| compound | symmetry | system | functional | 50% quantile of the κ$_L$-weighted phonon frequency distribution [cm⁻¹] | 90% quantile of the κ$_L$-weighted phonon frequency distribution [cm⁻¹] |
|---|---|---|---|---|---|
| CaBe2As2 | P-3m1 | at 300 K | r²SCAN | 117 | 168 |
| tetragonal Hf$_3$Pd$_4$Bi$_2$Sb$_2$ | I$\bar{4}$2m | at 300 K | r²SCAN | 35 | 84 |
| rhombohedral Ba$_7$Ti$_2$Nb$_4$O$_{21}$ | R$\bar{3}$m | at 600 K | r²SCAN | 55 | 247 |
| titanium aluminum carbide 312 MAX phase | - | at 300 K | r²SCAN | 188 | 270 |